Relaxed structures from a DFT study of these cases:
- a Ga vacancy with added 3 H near the interface of Al2O3 on GaN(0001)
- a Ga vacancy near the interface of Al2O3 on GaN(0001)

They can include metastable forms and reference structures, such as a clean host or a free molecule. Learned potentials proposed many of the starting structures, and made any amorphous part.

A periodic cell (Al52Ga74H7N75O79, charge +1, net moment 1 μB), relaxed in r2SCAN:
287
Lattice="11.4785 0 0 -0.4415 11.47 0 -0.3313 -0.3754 23.6772" pbc="T T T"
N 7.862 5.502 0.039
N 0.795 10.092 0.038
N 8.741 2.463 0.107
N 2.526 4.011 0.077
N 10.954 4.791 0.122
N 6.964 8.557 0.15
N 6.54 0.177 0.226
N 0.336 1.692 0.189
N 4.749 6.269 0.166
N 3.906 9.369 0.19
N 1.684 7.067 0.251
N 10.047 7.837 0.294
N 9.156 10.893 0.286
Ga 5.161 1.489 0.663
Ga 2.159 2.2 0.691
Ga 7.355 3.743 0.667
Ga 4.312 4.473 0.745
Ga 2.546 10.632 0.739
Ga 8.299 0.738 0.842
Ga 10.474 3.015 0.761
Ga 1.224 5.247 0.795
Ga 9.576 6.008 0.798
Ga 6.556 6.754 0.767
Ga 3.483 7.576 0.811
Ga 0.344 8.362 0.83
Ga 5.672 9.833 0.819
Ga 10.967 11.342 0.793
Ga 8.684 9.087 0.879
N 5.187 1.449 2.657
N 2.112 2.21 2.665
N 10.5 2.981 2.716
N 7.395 3.735 2.671
N 4.307 4.496 2.711
N 1.227 5.269 2.74
N 6.529 6.792 2.73
N 2.541 10.628 2.711
N 10.953 11.381 2.743
N 8.285 0.7 2.772
N 9.611 6.021 2.751
N 3.437 7.566 2.751
N 0.355 8.336 2.772
N 8.722 9.095 2.805
N 5.651 9.861 2.758
Ga 3.434 0.949 3.324
Ga 0.353 1.711 3.342
Ga 5.641 3.222 3.323
Ga 6.505 0.192 3.357
Ga 8.725 2.492 3.36
Ga 2.549 3.983 3.351
Ga 10.941 4.756 3.378
Ga 7.839 5.504 3.352
Ga 4.763 6.277 3.35
Ga 1.676 7.046 3.383
Ga 10.055 7.806 3.378
Ga 6.956 8.572 3.397
Ga 3.874 9.358 3.355
Ga 0.796 10.118 3.391
Ga 9.171 10.889 3.381
N 6.512 0.186 5.312
N 3.425 0.948 5.289
N 0.346 1.707 5.306
N 8.738 2.475 5.321
N 5.642 3.23 5.288
N 2.539 3.987 5.316
N 10.941 4.757 5.337
N 7.846 5.521 5.308
N 4.757 6.294 5.31
N 1.664 7.044 5.339
N 10.061 7.811 5.336
N 6.967 8.59 5.345
N 3.872 9.355 5.313
N 9.174 10.885 5.335
N 0.784 10.113 5.362
Ga 11.376 -0.066 5.933
Ga 8.279 0.689 5.948
Ga 5.187 1.457 5.937
Ga 7.404 3.742 5.942
Ga 4.314 4.503 5.918
Ga 6.529 6.797 5.943
Ga 3.433 7.569 5.944
Ga 0.343 8.319 5.949
Ga 5.639 9.872 5.949
Ga 2.561 10.639 5.917
Ga 2.103 2.207 5.961
Ga 10.502 2.974 5.967
Ga 1.224 5.259 5.979
Ga 9.605 6.025 5.957
Ga 8.744 9.094 5.963
N 11.298 0.011 7.9
N 8.273 0.68 7.906
N 5.176 1.463 7.889
N 2.094 2.199 7.932
N 10.506 2.97 7.934
N 7.41 3.742 7.895
N 4.31 4.514 7.866
N 9.595 6.016 7.912
N 6.54 6.814 7.891
N 3.423 7.575 7.902
N 0.318 8.198 7.921
N 8.769 9.092 7.921
N 5.643 9.883 7.903
N 2.662 10.672 7.877
N 1.215 5.25 7.958
H 0.526 9.102 8.33
H 1.76 10.399 8.251
H 0.038 10.814 8.283
Ga 8.727 2.459 8.537
Ga 5.637 3.243 8.5
Ga 2.574 3.979 8.542
Ga 4.772 6.296 8.487
Ga 6.979 8.611 8.512
Ga 6.5 0.21 8.553
Ga 3.443 0.981 8.601
Ga 0.344 1.735 8.635
Ga 10.896 4.757 8.58
Ga 7.834 5.522 8.555
Ga 1.706 7.012 8.598
Ga 10.017 7.762 8.607
Ga 3.906 9.337 8.553
Ga 9.129 10.882 8.58
N 5.627 3.253 10.425
N 4.778 6.322 10.41
N 6.993 8.663 10.444
N 6.477 0.249 10.502
N 3.392 0.92 10.546
N 8.733 2.45 10.475
N 2.6 3.968 10.504
N 7.81 5.528 10.518
N 3.85 9.372 10.485
N 9.201 10.885 10.518
N 0.341 1.65 10.62
N 10.872 4.745 10.556
N 1.697 7.019 10.572
N 10.063 7.742 10.55
N 0.795 9.992 10.902
Ga 1.223 5.199 11.018
Ga 10.459 2.939 11.149
Ga 7.384 3.718 11.051
Ga 4.378 4.557 11.072
Ga 6.511 6.865 11.072
Ga 3.491 7.581 11.103
Ga 8.773 9.105 11.106
Ga 5.644 9.918 11.062
Ga 8.262 0.677 11.181
Ga 5.146 1.528 11.178
Ga 2.125 2.213 11.22
Ga -0.12 -0.147 11.285
Ga 9.523 6.006 11.289
Ga 0.319 8.166 11.32
Ga 2.583 10.618 11.262
H 8.319 0.596 12.711
O 1.101 5.015 12.845
O 6.602 7.381 12.831
O 4.784 1.954 12.942
O 7.314 3.365 12.871
O 4.779 4.782 12.909
O 3.891 7.505 12.898
O 9.098 8.957 12.927
O 5.363 9.981 12.877
O 1.83 2.443 13.051
O 10.385 2.997 13.078
O 9.043 6.124 13.143
O -0.207 10.704 13.064
O 2.605 10.854 13.133
O 0.224 7.82 13.207
Al 5.603 3.317 13.749
Al 8.155 7.668 13.672
Al 0.497 3.578 13.802
Al 5.319 8.364 13.815
Al 8.717 2.903 13.892
Al 4.037 6.058 13.927
Al 0.846 6.348 13.972
Al 4.215 10.868 13.95
Al 10.581 9.174 14.107
Al 1.166 11.162 14.335
Al 2.843 2.414 14.536
O 8.641 1.328 14.745
O -0.29 5.207 14.836
O 2.442 6.184 14.768
Al 9.344 5.729 14.931
O 6.981 8.615 14.853
O 5.52 0.486 15.015
O 4.118 3.614 14.996
O 4.287 9.409 14.984
O 0.394 0.792 15.137
O 5.101 6.849 15.06
O 9.66 7.626 15.107
O 6.648 2.982 15.227
O 8.974 4.01 15.191
O 0.712 9.639 15.232
O 9.447 10.249 15.206
O 3.013 0.768 15.257
Al 10.129 0.507 15.374
O 1.357 3.147 15.362
Al 7.016 1.179 15.597
O 7.539 5.943 15.654
Al 7.966 9.641 15.945
Al 6.511 7.316 16.137
Al 7.46 4.222 16.297
Al 4.488 0.85 16.513
Al 2.429 6.501 16.514
Al 0.626 1.974 16.633
Al -0.151 5.066 16.643
O 7.255 11.097 16.555
Al 4.344 3.975 16.73
Al 4.081 9.161 16.675
O 10.327 1.447 16.839
O 2.592 8.227 16.837
O 0.744 6.516 16.869
Al 0.98 9.103 16.893
O 9.735 5.825 16.959
Al 9.626 7.61 17.037
O 7.975 8.273 17.084
O 6.146 1.443 17.21
O 3.816 2.383 17.289
O 5.923 4.535 17.37
O 3.226 5.222 17.42
O 5.333 8.05 17.354
O 10.768 8.912 17.434
O -0.004 3.555 17.513
O 3.977 10.759 17.462
O 8.504 3.822 17.778
Al 9.561 2.462 18.031
Al 7.147 0.37 18.081
O 1.506 1.385 18.103
O 1.557 9.858 18.475
Al 9.061 5.361 18.701
O 8.495 1.19 18.758
Al 3.314 2.332 18.983
O 9.699 7.225 18.998
Al 5.073 7.68 19.072
Al 10.271 9.315 19.118
Al 1.532 -0.016 19.204
Al 5.894 4.645 19.203
O 5.906 10.798 19.253
O -0.63 11.027 19.312
Al 0.311 3.472 19.391
O 2.136 3.678 19.354
O 10.71 4.965 19.449
Al 2.925 5.326 19.378
O 4.646 6.015 19.427
O 1.669 6.648 19.45
O 3.746 8.817 19.422
O 8.68 10.126 19.354
Al 4.091 10.658 19.365
O 10.564 2.201 19.506
O 3.394 0.61 19.599
Al 9.862 0.506 19.683
O 4.814 3.276 19.673
O 7.536 5.215 19.707
Al 1.942 8.451 19.653
Al -0.197 6.672 19.821
O 6.501 8.097 19.941
Al 7.112 9.692 19.869
O 0.112 8.508 20.08
O 1.58 -0.276 21.138
O 6.731 2.086 21.344
O 0.534 3.627 21.313
O 3.04 5.144 21.303
O 3.977 10.626 21.326
O 9.323 0.634 21.415
O 3.404 2.291 21.549
O 5.806 4.776 21.532
O 2.038 8.652 21.474
Al 5.241 2.944 21.555
O 8.961 3.861 21.58
Al 7.603 5.137 21.649
O 10.784 6.323 21.56
O 7.24 9.764 21.639
Al 3.164 0.462 21.674
O 8.023 6.925 21.729
O 4.829 7.648 21.743
O 10.026 9.268 21.743
Al 0.474 9.597 21.764
Al 8.347 2.137 21.895
Al 2.234 3.648 21.864
Al 10.606 4.523 21.916
Al 6.632 8.073 21.887
Al 4.477 5.901 21.979
Al 3.664 9.008 22.011
Al 9.63 7.531 22.144
Al 8.763 10.482 22.143
H -0.019 1.294 22.844
H 6.245 -0.228 22.882
H 1.348 6.72 22.908
N 5.26 2.871 23.648
N 3.093 0.516 23.65

A periodic cell (Al52Ga74H7N75O79, charge +1, net moment 1 μB), relaxed in r2SCAN:
287
Lattice="11.4785 0 0 -0.4415 11.47 0 -0.3313 -0.3754 23.6772" pbc="T T T"
N 7.862 5.501 0.039
N 0.796 10.091 0.038
N 8.741 2.463 0.107
N 2.528 4.01 0.074
N 10.954 4.79 0.121
N 6.965 8.555 0.149
N 6.541 0.176 0.224
N 0.337 1.692 0.187
N 4.752 6.266 0.167
N 1.686 7.065 0.25
N 3.908 9.368 0.188
N 10.047 7.835 0.293
N 9.157 10.893 0.285
Ga 5.163 1.489 0.662
Ga 2.16 2.2 0.688
Ga 7.356 3.742 0.668
Ga 4.314 4.47 0.745
Ga 2.548 10.631 0.736
Ga 8.3 0.738 0.841
Ga 10.475 3.014 0.76
Ga 1.226 5.245 0.792
Ga 9.576 6.006 0.797
Ga 6.558 6.752 0.767
Ga 3.485 7.574 0.808
Ga 0.345 8.36 0.826
Ga 5.674 9.832 0.816
Ga 10.968 11.341 0.79
Ga 8.684 9.086 0.877
N 5.191 1.449 2.656
N 2.115 2.21 2.663
N 10.503 2.98 2.715
N 7.399 3.735 2.673
N 4.31 4.494 2.712
N 1.23 5.267 2.739
N 6.534 6.79 2.731
N 3.442 7.564 2.748
N 2.546 10.627 2.709
N 10.956 11.381 2.74
N 8.288 0.7 2.771
N 9.615 6.019 2.751
N 0.358 8.335 2.768
N 8.724 9.094 2.801
N 5.657 9.86 2.755
Ga 3.438 0.95 3.319
Ga 0.357 1.711 3.338
Ga 5.645 3.221 3.324
Ga 4.768 6.274 3.35
Ga 3.881 9.355 3.349
Ga 6.509 0.191 3.356
Ga 8.729 2.491 3.361
Ga 2.552 3.982 3.351
Ga 10.945 4.755 3.379
Ga 7.843 5.502 3.354
Ga 1.681 7.045 3.376
Ga 10.057 7.806 3.372
Ga 6.96 8.57 3.396
Ga 0.799 10.117 3.382
Ga 9.173 10.888 3.376
N 6.518 0.185 5.311
N 3.43 0.951 5.284
N 0.35 1.707 5.302
N 8.745 2.474 5.324
N 5.649 3.229 5.291
N 2.543 3.987 5.318
N 10.947 4.756 5.341
N 7.854 5.52 5.312
N 4.764 6.291 5.31
N 1.674 7.043 5.331
N 10.063 7.812 5.329
N 6.973 8.587 5.344
N 3.882 9.35 5.305
N 9.175 10.882 5.329
N 0.79 10.117 5.353
Ga 11.375 -0.065 5.922
Ga 8.285 0.688 5.95
Ga 5.192 1.455 5.937
Ga 7.411 3.741 5.945
Ga 4.32 4.501 5.919
Ga 6.535 6.795 5.944
Ga 3.441 7.566 5.941
Ga 0.35 8.324 5.933
Ga 5.646 9.87 5.946
Ga 2.575 10.638 5.899
Ga 2.106 2.205 5.961
Ga 10.51 2.972 5.971
Ga 1.23 5.263 5.98
Ga 9.614 6.028 5.959
Ga 8.748 9.094 5.963
N 11.307 -0.016 7.885
N 8.281 0.677 7.908
N 5.175 1.453 7.89
N 2.095 2.195 7.932
N 10.521 2.955 7.94
N 7.419 3.74 7.899
N 4.317 4.508 7.868
N 9.608 6.018 7.918
N 6.547 6.812 7.893
N 3.437 7.571 7.9
N 0.305 8.116 7.875
N 8.77 9.092 7.923
N 5.65 9.88 7.899
N 2.658 10.654 7.856
N 1.221 5.257 7.961
H 1.743 10.327 8.149
H 0.022 10.726 8.198
Ga 8.737 2.454 8.542
Ga 5.642 3.235 8.502
Ga 2.583 3.975 8.546
Ga 4.782 6.29 8.49
Ga 6.982 8.609 8.517
Ga 3.914 9.335 8.547
Ga 6.507 0.206 8.553
Ga 3.437 0.963 8.595
Ga 0.354 1.701 8.645
Ga 10.905 4.75 8.586
Ga 7.838 5.522 8.562
Ga 1.723 7.032 8.611
Ga 10.026 7.782 8.619
Ga 9.138 10.879 8.588
H 0.823 9.84 9.742
N 5.633 3.247 10.426
N 4.785 6.315 10.413
N 6.995 8.661 10.449
N 6.488 0.244 10.5
N 3.398 0.911 10.54
N 8.743 2.444 10.479
N 2.606 3.961 10.506
N 7.814 5.525 10.523
N 3.858 9.367 10.478
N 9.221 10.877 10.526
N 0.348 1.621 10.631
N 10.879 4.735 10.56
N 1.703 7.015 10.58
N 10.068 7.742 10.56
N 0.806 9.969 10.753
Ga 1.229 5.194 11.021
Ga 7.392 3.71 11.053
Ga 4.384 4.55 11.075
Ga 6.515 6.863 11.082
Ga 3.5 7.578 11.103
Ga 8.772 9.104 11.115
Ga 5.645 9.919 11.07
Ga 8.275 0.668 11.184
Ga 5.154 1.518 11.174
Ga 2.128 2.202 11.219
Ga 10.473 2.922 11.155
Ga 2.583 10.608 11.247
Ga 9.528 6 11.293
Ga 0.323 8.159 11.335
Ga -0.536 11.281 11.34
H 8.316 0.588 12.715
O 1.104 5.021 12.848
O 6.597 7.392 12.839
O 4.788 1.935 12.94
O 7.318 3.357 12.872
O 4.783 4.777 12.913
O 3.893 7.509 12.897
O 9.089 8.963 12.935
O 5.335 10 12.879
O 1.834 2.442 13.048
O 10.393 2.996 13.084
O 9.042 6.128 13.144
O -0.25 10.719 13.117
O 2.566 10.832 13.108
O 0.229 7.832 13.206
Al 5.605 3.303 13.75
Al 8.152 7.673 13.682
Al 0.506 3.583 13.805
Al 5.307 8.387 13.82
Al 8.722 2.902 13.897
Al 4.045 6.063 13.923
Al 0.85 6.357 13.975
Al 4.175 10.9 13.956
Al 10.571 9.206 14.111
Al 1.137 11.145 14.334
Al 2.845 2.399 14.533
O 8.654 1.325 14.75
O -0.285 5.213 14.839
O 2.449 6.184 14.765
Al 9.345 5.733 14.931
O 6.971 8.627 14.86
O 5.538 0.482 15.018
O 4.125 3.595 14.994
O 4.265 9.425 14.982
O 5.094 6.86 15.065
O 9.648 7.628 15.11
O 3.048 0.74 15.22
O 0.42 0.785 15.198
O 6.658 2.979 15.224
O 8.974 4.017 15.19
O 0.709 9.621 15.24
O 9.441 10.252 15.236
Al 10.145 0.51 15.386
O 1.368 3.142 15.36
Al 7.028 1.178 15.601
O 7.536 5.948 15.656
Al 7.957 9.648 15.958
Al 6.507 7.322 16.138
Al 7.458 4.227 16.293
Al 4.503 0.849 16.51
Al 2.439 6.505 16.509
Al -0.144 5.086 16.647
O 7.251 11.102 16.57
Al 0.628 1.99 16.65
Al 4.339 3.967 16.727
Al 4.081 9.17 16.673
O 10.32 1.476 16.843
O 2.603 8.226 16.846
O 0.747 6.547 16.85
Al 0.976 9.077 16.896
O 9.738 5.831 16.964
Al 9.617 7.615 17.036
O 7.967 8.275 17.092
O 6.148 1.454 17.214
O 3.807 2.373 17.281
O 5.917 4.532 17.365
O 3.219 5.215 17.416
O 5.332 8.059 17.356
O 10.762 8.909 17.441
O 0.028 3.58 17.516
O 3.983 10.764 17.468
O 8.499 3.831 17.777
Al 9.538 2.463 18.042
Al 7.137 0.376 18.091
O 1.51 1.402 18.128
O 1.553 9.853 18.474
Al 9.057 5.368 18.705
O 8.486 1.192 18.771
Al 3.295 2.324 18.973
O 9.693 7.225 19.007
Al 5.072 7.682 19.071
Al 10.27 9.317 19.122
Al 1.533 -0.02 19.208
Al 5.888 4.642 19.197
O 5.904 10.8 19.261
O -0.631 11.031 19.31
Al 0.31 3.476 19.39
O 2.137 3.682 19.365
Al 2.924 5.327 19.378
O 4.644 6.015 19.42
O 1.664 6.647 19.445
O 3.745 8.817 19.43
O 8.68 10.13 19.36
Al 4.091 10.658 19.37
O 10.557 2.208 19.502
O 10.704 4.967 19.455
O 3.394 0.606 19.604
Al 9.862 0.509 19.686
O 4.807 3.274 19.667
O 7.529 5.215 19.706
Al 1.941 8.45 19.654
Al -0.201 6.674 19.826
O 6.5 8.098 19.941
Al 7.112 9.692 19.871
O 0.11 8.509 20.084
O 1.58 -0.28 21.14
O 6.729 2.085 21.342
O 0.532 3.625 21.314
O 3.038 5.149 21.304
O 3.977 10.625 21.33
O 9.325 0.635 21.418
Al 5.238 2.942 21.549
O 5.802 4.773 21.532
O 2.037 8.648 21.475
O 3.405 2.29 21.552
O 8.959 3.861 21.579
Al 7.599 5.135 21.647
O 10.785 6.323 21.564
O 7.24 9.762 21.641
Al 3.164 0.461 21.674
O 8.022 6.923 21.728
O 4.83 7.645 21.744
O 10.025 9.267 21.745
Al 0.474 9.593 21.765
Al 8.345 2.137 21.895
Al 2.233 3.648 21.858
Al 10.604 4.522 21.914
Al 6.632 8.071 21.887
Al 4.477 5.899 21.981
Al 3.664 9.005 22.009
Al 9.628 7.53 22.143
Al 8.764 10.482 22.142
H -0.018 1.294 22.843
H 6.246 -0.228 22.88
H 1.35 6.717 22.906
N 5.262 2.869 23.648
N 3.094 0.515 23.651

A periodic cell (Al52Ga74H7N75O79, charge +1, net moment 1 μB), relaxed in r2SCAN:
287
Lattice="11.4785 0 0 -0.4415 11.47 0 -0.3313 -0.3754 23.6772" pbc="T T T"
N 7.862 5.498 0.038
N 0.797 10.088 0.037
N 8.741 2.459 0.107
N 2.528 4.008 0.073
N 10.954 4.787 0.119
N 6.964 8.553 0.148
N 6.542 0.173 0.224
N 0.338 1.689 0.185
N 4.752 6.265 0.167
N 1.686 7.062 0.249
N 3.908 9.366 0.188
N 10.047 7.832 0.293
N 9.157 10.89 0.284
Ga 5.164 1.486 0.661
Ga 2.161 2.198 0.686
Ga 7.356 3.739 0.667
Ga 4.314 4.468 0.743
Ga 2.548 10.629 0.735
Ga 8.301 0.735 0.841
Ga 10.476 3.011 0.758
Ga 1.226 5.242 0.79
Ga 9.576 6.002 0.795
Ga 6.558 6.75 0.767
Ga 3.485 7.572 0.808
Ga 0.344 8.356 0.826
Ga 5.674 9.83 0.816
Ga 10.969 11.338 0.788
Ga 8.684 9.084 0.876
N 5.194 1.445 2.656
N 2.117 2.207 2.66
N 10.505 2.974 2.714
N 7.401 3.729 2.672
N 4.311 4.491 2.711
N 1.23 5.262 2.736
N 9.614 6.011 2.748
N 6.534 6.787 2.73
N 3.442 7.561 2.748
N 2.546 10.625 2.708
N 10.958 11.376 2.737
N 8.29 0.695 2.771
N 0.357 8.329 2.768
N 8.723 9.089 2.8
N 5.656 9.857 2.756
Ga 3.44 0.947 3.318
Ga 0.36 1.706 3.335
Ga 5.646 3.218 3.322
Ga 2.553 3.978 3.35
Ga 4.767 6.272 3.349
Ga 3.879 9.354 3.349
Ga 6.511 0.187 3.357
Ga 8.731 2.486 3.361
Ga 10.945 4.749 3.377
Ga 7.842 5.497 3.352
Ga 1.681 7.038 3.374
Ga 10.054 7.798 3.369
Ga 6.959 8.567 3.397
Ga 0.8 10.113 3.379
Ga 9.176 10.883 3.374
N 6.523 0.18 5.313
N 3.435 0.95 5.282
N 0.359 1.7 5.298
N 8.748 2.466 5.324
N 5.65 3.227 5.289
N 2.545 3.984 5.316
N 10.948 4.746 5.338
N 7.851 5.513 5.309
N 4.761 6.291 5.309
N 1.672 7.034 5.328
N 10.056 7.799 5.324
N 6.971 8.584 5.345
N 3.878 9.35 5.307
N 9.182 10.873 5.327
N 0.794 10.1 5.35
Ga 11.391 -0.08 5.922
Ga 5.198 1.453 5.935
Ga 7.413 3.734 5.944
Ga 4.321 4.5 5.918
Ga 6.534 6.791 5.943
Ga 3.436 7.565 5.939
Ga 0.341 8.299 5.92
Ga 5.643 9.868 5.948
Ga 2.572 10.639 5.9
Ga 8.294 0.678 5.95
Ga 2.112 2.203 5.962
Ga 10.516 2.96 5.969
Ga 1.229 5.255 5.979
Ga 9.61 6.014 5.955
Ga 8.748 9.086 5.962
N 11.259 0.057 7.857
N 8.297 0.663 7.911
N 5.194 1.46 7.888
N 2.108 2.206 7.935
N 10.527 2.949 7.939
N 7.425 3.733 7.897
N 4.319 4.514 7.867
N 9.602 6.003 7.912
N 6.543 6.81 7.892
N 3.422 7.578 7.898
N 0.304 8.212 7.889
N 8.767 9.08 7.922
N 5.631 9.88 7.902
N 2.641 10.687 7.859
N 1.219 5.264 7.959
H 1.688 10.489 8.15
H 0.449 9.178 8.166
Ga 8.743 2.447 8.543
Ga 5.647 3.242 8.501
Ga 2.581 3.988 8.545
Ga 4.774 6.299 8.488
Ga 6.973 8.609 8.514
Ga 3.882 9.346 8.549
Ga 6.513 0.2 8.555
Ga 3.458 0.985 8.597
Ga 10.909 4.749 8.586
Ga 7.838 5.517 8.558
Ga 1.698 7.039 8.593
Ga 10.018 7.754 8.604
Ga 9.167 10.854 8.6
Ga 0.379 1.704 8.662
H 0.813 9.938 9.757
N 5.636 3.254 10.425
N 4.782 6.323 10.41
N 6.994 8.664 10.446
N 6.491 0.246 10.499
N 3.404 0.923 10.543
N 8.746 2.445 10.479
N 2.606 3.972 10.507
N 7.814 5.528 10.521
N 10.069 7.742 10.55
N 3.851 9.376 10.48
N 9.226 10.877 10.535
N 0.355 1.631 10.643
N 10.879 4.739 10.558
N 1.696 7.027 10.568
N 0.805 9.995 10.771
Ga 1.228 5.205 11.017
Ga 7.395 3.714 11.053
Ga 4.385 4.557 11.073
Ga 6.514 6.866 11.078
Ga 3.494 7.584 11.098
Ga 8.773 9.102 11.112
Ga 5.643 9.92 11.066
Ga 8.279 0.668 11.184
Ga 5.162 1.524 11.173
Ga 2.136 2.215 11.228
Ga 10.474 2.928 11.156
Ga 9.528 6.004 11.291
Ga 0.322 8.174 11.325
Ga 2.586 10.623 11.257
Ga -0.096 -0.175 11.358
H 8.319 0.591 12.715
O 1.1 5.032 12.845
O 6.597 7.394 12.836
O 4.803 1.933 12.939
O 7.321 3.364 12.872
O 4.781 4.779 12.912
O 3.889 7.51 12.893
O 9.09 8.965 12.933
O 5.336 10 12.876
O 1.838 2.456 13.057
O 10.393 3.002 13.085
O 9.042 6.131 13.142
O -0.255 10.732 13.133
O 2.568 10.843 13.117
O 0.23 7.844 13.2
Al 5.606 3.307 13.749
Al 8.152 7.676 13.68
Al 0.503 3.595 13.807
Al 5.307 8.386 13.817
Al 8.722 2.905 13.898
Al 4.041 6.066 13.921
Al 0.847 6.369 13.971
Al 4.181 10.9 13.954
Al 10.57 9.212 14.112
Al 1.138 11.153 14.345
Al 2.835 2.41 14.55
O 8.652 1.328 14.75
O -0.286 5.221 14.836
O 2.445 6.19 14.764
Al 9.344 5.736 14.93
O 6.972 8.628 14.858
O 5.533 0.484 15.021
O 4.123 3.6 14.996
O 4.266 9.426 14.98
O 5.094 6.861 15.061
O 9.649 7.631 15.109
O 0.418 0.792 15.207
O 3.039 0.751 15.233
O 6.658 2.982 15.225
O 8.976 4.019 15.191
O 0.71 9.626 15.244
O 9.439 10.254 15.239
Al 10.143 0.512 15.388
O 1.358 3.154 15.368
Al 7.025 1.18 15.602
O 7.535 5.95 15.653
Al 7.955 9.649 15.959
Al 6.506 7.323 16.136
Al 7.458 4.229 16.294
Al 4.499 0.852 16.512
Al 2.435 6.506 16.51
Al -0.146 5.085 16.645
O 7.248 11.104 16.57
Al 0.621 1.993 16.656
Al 4.34 3.971 16.73
Al 4.08 9.171 16.672
O 10.314 1.474 16.848
O 2.601 8.227 16.847
O 0.746 6.543 16.856
Al 0.976 9.082 16.899
O 9.737 5.832 16.964
Al 9.617 7.617 17.036
O 7.966 8.275 17.091
O 6.146 1.457 17.215
O 3.806 2.377 17.283
O 5.918 4.535 17.366
O 3.22 5.219 17.416
O 5.331 8.059 17.354
O 10.762 8.91 17.442
O 0.019 3.58 17.52
O 3.981 10.764 17.467
O 8.497 3.833 17.779
Al 9.534 2.465 18.046
Al 7.134 0.378 18.091
O 1.506 1.406 18.134
O 1.554 9.856 18.477
Al 9.057 5.369 18.706
O 8.482 1.193 18.775
Al 3.294 2.326 18.975
O 9.693 7.227 19.008
Al 5.071 7.682 19.07
Al 10.269 9.316 19.124
Al 1.531 -0.019 19.21
Al 5.889 4.643 19.199
O 5.902 10.799 19.261
O -0.632 11.031 19.312
Al 0.309 3.475 19.391
O 2.135 3.684 19.364
Al 2.923 5.328 19.378
O 4.644 6.016 19.422
O 1.664 6.648 19.447
O 3.745 8.817 19.428
O 8.679 10.13 19.359
Al 4.089 10.657 19.369
O 10.555 2.208 19.505
O 10.702 4.967 19.459
O 3.393 0.607 19.604
Al 9.86 0.508 19.686
O 4.808 3.274 19.668
O 7.529 5.216 19.707
Al 1.941 8.451 19.654
Al -0.2 6.674 19.826
O 6.5 8.098 19.94
Al 7.111 9.692 19.87
O 0.111 8.51 20.084
O 1.579 -0.28 21.141
O 6.729 2.083 21.342
O 0.532 3.623 21.314
O 3.038 5.148 21.304
O 3.977 10.624 21.329
O 9.324 0.633 21.418
Al 5.238 2.941 21.549
O 5.802 4.772 21.531
O 2.038 8.648 21.475
O 3.404 2.29 21.551
O 8.958 3.86 21.579
Al 7.599 5.133 21.648
O 10.786 6.323 21.565
O 7.239 9.761 21.64
Al 3.164 0.461 21.674
O 8.021 6.921 21.728
O 4.83 7.644 21.744
O 10.024 9.265 21.744
Al 0.474 9.592 21.764
Al 8.345 2.135 21.894
Al 2.233 3.648 21.857
Al 10.604 4.522 21.911
Al 6.631 8.07 21.886
Al 4.477 5.898 21.981
Al 3.664 9.004 22.009
Al 9.627 7.529 22.143
Al 8.763 10.48 22.142
H -0.017 1.291 22.84
H 6.247 -0.231 22.88
H 1.351 6.715 22.906
N 3.095 0.513 23.649
N 5.262 2.867 23.647
